Q: What does PET-MAD-S 1.6 (machine-learned potential) give for TaNbW<sub>2</sub>C<sub>3</sub> (#160)?
A: The formation energy is -0.27 eV/atom.

Task: estimate the rVV10 result for ScSnSbTe<sub>4</sub> (#160).
Answer: formation energy -0.54 eV/atom

Q: What does hybrid DFT (HSE06) give for TaSi<sub>4</sub>C<sub>3</sub>Ge<sub>2</sub> (#8)?
A: The formation energy is 0.28 eV/atom.

Q: What does DFT (r2SCAN) give for Cd<sub>2</sub>MgS<sub>2</sub>Te (#156)?
A: The formation energy is -0.93 eV/atom.

Task: estimate the DFT-LDA result for HfVW<sub>2</sub> (#216).
Answer: formation energy 0.04 eV/atom

Q: What does MS0 give for HfRuC (#189)?
A: The formation energy is -0.27 eV/atom.

Q: What does hybrid DFT (HSE06) give for SnZn3Te4 (P-43m)?
A: The formation energy is -0.37 eV/atom.

Q: What does DFT-LDA give for MgPdCuSi (#216)?
A: The formation energy is -0.39 eV/atom.